| Crystal | Space group | System | Theory | Remark | Result |
|---|---|---|---|---|---|
| rhombohedral Mg₂TiSnO₆ | R3, #146 | -1.2% biaxial strain parallel to (101̄0) | LDA+U | - | hole effective mass (harmonic mean over directions) 1.803 m_e |
| rhombohedral Ge₃Si₃N₈ | R3, #146 | under uniaxial strain of -1.2% in the [0001] direction | PBE+D3 | doubtful | hole effective mass (harmonic mean over directions) 1.402 m_e |
| α-Si3N4 | P31c | -1% uniaxial strain along [0001] | PW91 | - | hole effective mass (harmonic mean over directions) 1.338 m_e |
| SiGe3O8 | Immm | -3% biaxial strain in the (001) plane | GLLB-SC | - | hole effective mass (harmonic mean over directions) 1.442 m_e |
| monoclinic KSc₂AgS₄ | P2/m, #10 | - | PBEsol | - | hole effective mass (harmonic mean over directions) 0.439 m_e |
| cubic KTaO₃ | Pm3̄m, #221 | - | PBEsol | doubtful | hole effective mass (harmonic mean over directions) 1.499 m_e |
| BaPbHf2O6 | Pmm2 | - | PBEsol+U | doubtful | hole effective mass (harmonic mean over directions) 1.560 m_e |
| trigonal Sc₃In₂AlN₆ | P3m1, #156 | -0.75% biaxial strain parallel to (0001) | PBEsol | - | hole effective mass (harmonic mean over directions) 0.537 m_e; elastic strain energy 2.006 meV per atom; mean biaxial stress (tension positive) -3.657 GPa |